Relaxed structures from a DFT study of the aqueous cleavage of the Ti-O bond of Ti(OH)3-OTi(OH)3 (a cluster model of TiO2) by OH⁻; 1 further explicit water, hydrolysis

They can include metastable forms and fragments. Learned potentials proposed many of the starting structures.

The reactants' complex (9 H, 9 O and 2 Ti atoms, charge -1, singlet), relaxed in B3LYP-D4 in a continuum of water:
20
pbc="F F F"
O -0.975 2.105 0.47
Ti -1.915 0.499 0.142
O -3.498 0.607 0.668
O -1.824 0.157 -1.71
O -1.021 -0.9 1.05
Ti 0.579 -1.678 1.123
O 1.814 -0.419 1.626
O 0.643 -3.101 2.289
O 1.017 -2.246 -0.561
O 0.864 -0.09 -2.252
O 1.595 1.675 -0.159
H -1.346 2.868 0.938
H -0.117 0.009 -2.196
H -2.593 0.057 -2.289
H 1.203 0.576 -1.614
H -0.116 -3.422 2.8
H 1.003 -1.539 -1.262
H 1.856 0.391 1.06
H 0.684 1.985 0.091
H 2.149 2.467 -0.213

The products' complex (9 H, 9 O and 2 Ti atoms, charge -1, singlet), relaxed in B3LYP-D4 in a continuum of water:
20
pbc="F F F"
O -0.547 0.606 -2.221
Ti 0.831 1.487 -1.443
O 0.284 2.127 0.157
O 1.43 2.886 -2.482
O 2.189 0.309 -1.153
Ti 0.204 -1.453 1.694
O 0.439 -2.401 3.043
O 1.561 -1.782 0.411
O -1.48 -1.836 0.914
O 0.239 0.385 2.158
O -2.688 -0.163 -0.794
H -1.368 0.336 -1.721
H 0.26 1.522 0.957
H 1.337 2.903 -3.448
H 2.008 -0.502 -0.599
H 2.267 -2.424 0.571
H -2.073 -2.5 1.295
H 0.396 0.697 3.061
H -3.015 0.584 -0.271
H -2.275 -0.781 -0.129
